Simulation summary

ωB97M-V/SMD//B3LYP-D4 predicts that hydrolysis of the Si–Ge bond in the SiGe cluster model SiH₂(GeH₃)-GeH₃ by H2O in aqueous solution (direct reaction in pure water with 2 more waters included explicitly, no intermediate adduct) (remark: this method missed its lab check; rough, as its top isn't a saddle; ωB97M-V's barriers for Ge and SiGe are far above those from measured etch rates) has a gas-phase electronic part of the Gibbs energy barrier at 25 °C of 249.7 kJ/mol, a continuum solvation part of the Gibbs energy barrier at 25 °C of -165.6 kJ/mol, a zero-point part of the Gibbs energy barrier at 25 °C of 1.7 kJ/mol, a thermal enthalpy part of the Gibbs energy barrier at 25 °C of -1.7 kJ/mol and an entropic (-TΔS) part of the Gibbs energy barrier at 25 °C of 42.6 kJ/mol.
ωB97M-V/SMD//B3LYP-D4 predicts that the aqueous cleavage of the Si-O bond of Si(CH3)3-OH (a cluster model of a low-k organosilicate) by OH⁻ (3 further explicit waters, etchant at 1 mol/L, associative path) (remark: this method missed its lab check) has a gas-phase electronic part of the Gibbs energy barrier at 25 °C of -47.7 kJ/mol, a continuum solvation part of the Gibbs energy barrier at 25 °C of 54.0 kJ/mol, a zero-point part of the Gibbs energy barrier at 25 °C of 13.1 kJ/mol, a thermal enthalpy part of the Gibbs energy barrier at 25 °C of -3.3 kJ/mol and an entropic (-TΔS) part of the Gibbs energy barrier at 25 °C of 59.0 kJ/mol.
ωB97M-V/SMD//B3LYP-D4 predicts that the aqueous cleavage of the Si-O bond of SiF-O at a bridgehead of the cage Si(OSiH2O)3SiH (a cluster model of SiO2) by H3PO4 (3 further explicit waters, etchant at 1 mol/L, associative path) (remark: this method missed its lab check) has a gas-phase electronic part of the Gibbs energy barrier at 25 °C of -60.6 kJ/mol, a continuum solvation part of the Gibbs energy barrier at 25 °C of 51.4 kJ/mol, a zero-point part of the Gibbs energy barrier at 25 °C of 4.0 kJ/mol, a thermal enthalpy part of the Gibbs energy barrier at 25 °C of -5.4 kJ/mol and an entropic (-TΔS) part of the Gibbs energy barrier at 25 °C of 71.9 kJ/mol.
ωB97M-V/SMD//B3LYP-D4 predicts that the cleavage of the Si–O bond by HF in water for the Si(OH)F₂-OSiH₃ cluster model of SiO₂ (6 additional explicit water molecules, 1 M etchant, associative mechanism) (remark: this method missed its lab check) has a gas-phase electronic part of the Gibbs energy barrier at 25 °C of -42.9 kJ/mol, a continuum solvation part of the Gibbs energy barrier at 25 °C of 19.4 kJ/mol, a zero-point part of the Gibbs energy barrier at 25 °C of 8.9 kJ/mol, a thermal enthalpy part of the Gibbs energy barrier at 25 °C of 2.4 kJ/mol and an entropic (-TΔS) part of the Gibbs energy barrier at 25 °C of 47.8 kJ/mol.
ωB97M-V/SMD//B3LYP-D4 predicts that Si-O bond breaking by acid hydrolysis (H₃O⁺, aqueous) in the Si(OSiH₃)(OH)₂-OSiH₃ cluster model of SiO₂ (no extra explicit H2O, [etchant] = 1 M, associative mechanism) (remark: this method missed its lab check; with so few waters the barrier may be far off) has a gas-phase electronic part of the Gibbs energy barrier at 25 °C of -153.4 kJ/mol, a continuum solvation part of the Gibbs energy barrier at 25 °C of 188.8 kJ/mol, a zero-point part of the Gibbs energy barrier at 25 °C of 1.5 kJ/mol, a thermal enthalpy part of the Gibbs energy barrier at 25 °C of -0.1 kJ/mol and an entropic (-TΔS) part of the Gibbs energy barrier at 25 °C of 37.7 kJ/mol.
ωB97M-V/SMD//B3LYP-D4 predicts that the aqueous cleavage of the Si-H bond of Si(OSiH3)(SiH3)2-H (a cluster model of silicon's native oxide) by F⁻ with NH4⁺ (with 3 extra water molecules treated explicitly, 1 mol L⁻¹ preassembled etchant, via an associative pathway) (remark: this method missed its lab check) has a gas-phase electronic part of the Gibbs energy barrier at 25 °C of 20.0 kJ/mol, a continuum solvation part of the Gibbs energy barrier at 25 °C of 10.1 kJ/mol, a zero-point part of the Gibbs energy barrier at 25 °C of -7.5 kJ/mol, a thermal enthalpy part of the Gibbs energy barrier at 25 °C of 1.5 kJ/mol and an entropic (-TΔS) part of the Gibbs energy barrier at 25 °C of 50.9 kJ/mol.
ωB97M-V/SMD//B3LYP-D4 gives the aqueous hydrolysis of the silicon model compound Si(SiH₃)F₂-SiH₃ at the Si-Si bond (associative pathway in pure water, 6 extra explicit H2O) (remark: this method missed its lab check) a gas-phase electronic part of the Gibbs energy barrier at 25 °C of 66.2 kJ/mol, a continuum solvation part of the Gibbs energy barrier at 25 °C of -52.0 kJ/mol, a zero-point part of the Gibbs energy barrier at 25 °C of 1.7 kJ/mol, a thermal enthalpy part of the Gibbs energy barrier at 25 °C of -2.0 kJ/mol and an entropic (-TΔS) part of the Gibbs energy barrier at 25 °C of 52.2 kJ/mol.
ωB97M-V/SMD//B3LYP-D4 gives the cleavage of the Si–N bond by aqueous H₂PO₄⁻ in the Si(CH₃)₂(NH₂)-NHSiH₃ cluster model of SiCN (3 additional explicit water molecules, 1 M etchant, associative mechanism) (remark: this method missed its lab check; ωB97M-V's Si-N barriers are far below those from measured etch rates) a gas-phase electronic part of the Gibbs energy barrier at 25 °C of 76.0 kJ/mol, a continuum solvation part of the Gibbs energy barrier at 25 °C of -104.4 kJ/mol, a zero-point part of the Gibbs energy barrier at 25 °C of 14.7 kJ/mol, a thermal enthalpy part of the Gibbs energy barrier at 25 °C of 0.0 kJ/mol and an entropic (-TΔS) part of the Gibbs energy barrier at 25 °C of 54.0 kJ/mol.